Computed values

At the SOGGA level, Ba3Rh [Cmcm, orthorhombic] shows a theoretical band gap of 0.00 eV.

At the LDA level, a (100)-oriented surface of La2AlSi [P21/m, monoclinic] (11.7 Å film) shows a work function of 3.63 eV.

According to PBEsol, neutral O_i in BaPtSnGe2 [I4mm, tetragonal] (25-atom cell, from the pure elements) has a formation energy of -2.24 eV.

According to HSE06, a (11-20)-oriented surface of Rb4SeTe [R-3m, rhombohedral] (11.6 Å film) has an electron affinity of 1.60 eV.

According to MS-PBEl, neutral Cu_Al in IrCuAl2 [Fm-3m, cubic] (32-atom cell, from the pure elements) (remark: doubtful: it includes the strain energy of another functional's geometry) has a formation energy of 1.03 eV.

According to PBEsol, Cu substituting for Au in delta-AuSn [P63/mmc] (1 in 16) has a substitution energy of 0.31 eV.

At the HISS level, the (11-20) surface of ZnO [R3m] (4.8 Å film) shows a theoretical band gap of 3.94 eV. In the lab, bulk ZnO (P63mc) shows a band gap of 3.34 eV.

At the r2SCAN+SOC level, neutral Vac_Nb (site 3 of 5) in HfNb11 [C2/m, monoclinic] (36-atom cell) shows a density of states within about 0.4 eV of the Fermi level of 1.293 states/eV per atom.

According to r2SCAN, Ga_Al in ZrRhAl2 [P4/mmm, tetragonal] (1 in 16) has a substitution energy of 0.34 eV.

At the BLYP level, a (010)-oriented surface of brookite TiO2 (9.2 Å film) shows an ionization potential of 7.59 eV. As measured, TiO2 (anatase, I41/amd) has an ionisation energy of 7.3 eV (valence band maximum relative to vacuum).

At the rVV10 level, 4H(b)-TaSe2 shows a density of states within about 0.4 eV of the Fermi level of 0.577 states/eV per atom.

At the MACE-MPA-0 (machine-learned potential) level, Ru2TaVO8 [Imm2, orthorhombic] shows a shear modulus (Hill average) of 77.88 GPa, a Young's modulus (Hill average) of 208.8 GPa, a highest zone-centre vibration of the computed cell of 722.9 cm⁻¹, a Poisson's ratio (Hill average) of 0.340, a longitudinal speed of sound in a polycrystal of 6.781 km/s and a transverse speed of sound in a polycrystal of 3.336 km/s.

According to r2SCAN, Hf2Pt2AlSb [I-42d, tetragonal] has a mean electron effective mass of 0.74 electron masses.

At the r2SCAN level, a neutral Se vacancy (site 2 of 2) in Zn8S4Se3Te [Pmm2] (32-atom cell, from the pure elements) shows a formation energy of 3.74 eV.

According to PBEsol, Cs4Cl3Br [I4/mmm, tetragonal] has a shear modulus (Hill average) of 6.45 GPa, a Young's modulus (Hill average) of 16.85 GPa, an elastic constant C11 of 33.71 GPa, an elastic constant C12 of 4.68 GPa and an elastic constant C13 of 4.76 GPa.

According to r2SCAN+rVV10, neutral Ni_Pd in PdNi2InSb [P3m1, trigonal] (30-atom cell) has a density of states within about 0.4 eV of the Fermi level of 0.510 states/eV per atom.

At the PBEsol level, a thin (100)-oriented layer of LaTi2Ga4 (about 14 Å thick (on the ordered crystal's own axes), with Zn for the outermost Ga) shows a work function of 4.40 eV.

According to PBEsol, Bi_Ru in marcasite-type RuN2 (1 in 8) has a substitution energy of 2.83 eV.

According to SG4, neutral Vac_Sr in SrGe2 [R-3m, rhombohedral] (24-atom cell) has a theoretical gap between filled and empty levels of 0.000 eV.

At the PBEsol level, a (100)-oriented surface of melilite-type Be2Pr2GeO7 (3.8 Å film) (remark: not the ground state) shows an ionization potential of 3.10 eV.

According to r2SCAN+D3(BJ), TeAsCl [P63mc] has a formation energy of -0.39 eV per atom.

According to HISS, a (101)-oriented surface of Pt2Ag3 [I4/mmm, tetragonal] (8.3 Å film) has a density of states within about 0.2 eV of the Fermi level of 0.262 states/eV per atom.

According to PBEsol, neutral Vac_S (site 1 of 3) in Li2SnGeS4 [Cm, monoclinic] (32-atom cell) has a theoretical widest gap near the Fermi level of 1.558 eV and a theoretical gap between filled and empty levels of 1.558 eV.

According to r2SCAN, W_Cr in CrN [I4/m, tetragonal] (1 in 12) (remark: doubtful) has a lattice constant c of 3.098 Å.

At the r2SCAN level, Sc3AuAl2 [P4/mmm] shows a lattice constant a of 3.417 Å, a lattice constant c of 9.937 Å, a density of 5.520 g/cm³, a mean distance to the nearest neighbour of 2.918 Å and a shortest distance between two atoms of 2.916 Å.

At the PBEsol level, Rb2NaNiF6 [Fm-3m, cubic] shows a density of states within about 0.4 eV of the Fermi level of 0.278 states/eV per atom, a spin polarisation near the Fermi level of 93.57 % and a largest spin moment on one atom of 0.795 μB.

At the PET-OMat-S (machine-learned potential) level, Si_Cr in CrIr3 [Pm-3m, cubic] (1 in 8) shows a substitution energy of 0.10 eV.

According to PBEsol, a (10-10) film of CdO (about 13 Å thick, with Te for the outermost O) has a mean distance to the nearest neighbour of 2.233 Å, a height between the outermost atoms of 12.71 Å and a distance from a replaced site to the nearest atom of the rest of the film of 2.759 Å.

According to r2SCAN+rVV10, Te4O9 [R-3, rhombohedral] has a lattice constant a of 9.327 Å and a lattice constant c of 14.46 Å. Measurements on it find a = 9.32, c = 14.486 Å (single crystal, X-ray diffraction).

According to PET-OMAD-S+D3(BJ) (machine-learned potential), Cu4Mg2SiGeSe4S4 [Amm2, orthorhombic] has a volume of 19.5 Å³ per atom.

According to r2SCAN+rVV10+SOC, Au_Ge (6-fold site) in Al6Ge5 [R-3c, rhombohedral] (1 in 20) (remark: doubtful: it includes the strain energy of another functional's geometry) has a substitution energy of -0.17 eV.

At the PBEsol level, a (110)-oriented surface of Pt2Au [I4/mmm, tetragonal] (5.9 Å film) shows a work function of 5.72 eV.